ordered PdGeSe0.25S0.75 (space group P1)
functional: r2SCAN
alloy formation enthalpy from the Pca21 parent compounds PdGeS and PdGeSe: 6.963 meV atom⁻¹